Calculated properties

## δ-Ni2Al3, absolute temperature 300 K
r²SCAN results
frequency below which heat is carried (50%): 101 cm-1
frequency below which heat is carried (90%): 196 cm-1

## CaMnP2O7 (space group P-1), at 300 K
r²SCAN+U results
frequency below which heat is carried (50%): 69 cm-1
frequency below which heat is carried (90%): 239 cm-1

## Co2Mn3O8 (space group Pmn2_1), absolute temperature 600 K
r²SCAN+U results
frequency below which heat is carried (50%): 84 cm-1
frequency below which heat is carried (90%): 166 cm-1

## CaMg2F6 (space group C2/m), absolute temperature 600 K
r²SCAN results
frequency below which heat is carried (50%): 78 cm-1
frequency below which heat is carried (90%): 333 cm-1

## Cu2MgSiSe2S2 (space group C2), at 300 K
r²SCAN results
frequency below which heat is carried (50%): 31 cm-1
frequency below which heat is carried (90%): 63 cm-1

## NiGaV3Se8 (space group R3m), absolute temperature 300 K
r²SCAN results
frequency below which heat is carried (50%): 35 cm-1
frequency below which heat is carried (90%): 71 cm-1

## cobalt sulfarsenide (space group Pmn2_1), absolute temperature 600 K
r²SCAN results
frequency below which heat is carried (50%): 110 cm-1
frequency below which heat is carried (90%): 213 cm-1

## B2S2O9 (space group C2), absolute temperature 600 K
r²SCAN+rVV10 results
frequency below which heat is carried (50%): 127 cm-1
frequency below which heat is carried (90%): 490 cm-1

## Ni2Ge3O8 (space group C2/m), absolute temperature 600 K
r²SCAN+U results
frequency below which heat is carried (50%): 75 cm-1
frequency below which heat is carried (90%): 208 cm-1

## SrLaMgRuO6 (space group Pc), absolute temperature 600 K
r²SCAN results
frequency below which heat is carried (50%): 53 cm-1
frequency below which heat is carried (90%): 228 cm-1

## LaBiSnO6 (space group P-31c), absolute temperature 600 K
r²SCAN results
frequency below which heat is carried (50%): 53 cm-1
frequency below which heat is carried (90%): 198 cm-1

## Gd3YO6 (space group R-3), absolute temperature 300 K
r²SCAN results
frequency below which heat is carried (50%): 51 cm-1
frequency below which heat is carried (90%): 110 cm-1

## Pr2O2(CN2) (space group P-3m1), at 300 K
r²SCAN results
frequency below which heat is carried (50%): 74 cm-1
frequency below which heat is carried (90%): 157 cm-1

## GaCrWO6 (space group P4_2nm), absolute temperature 300 K
r²SCAN+U results
frequency below which heat is carried (50%): 65 cm-1
frequency below which heat is carried (90%): 190 cm-1

## LiGaGeO4 (space group R-3), at 300 K
r²SCAN results
frequency below which heat is carried (50%): 49 cm-1
frequency below which heat is carried (90%): 132 cm-1

## YAgTeSe (space group P2_1), absolute temperature 300 K
r²SCAN+rVV10 results
frequency below which heat is carried (50%): 26 cm-1
frequency below which heat is carried (90%): 120 cm-1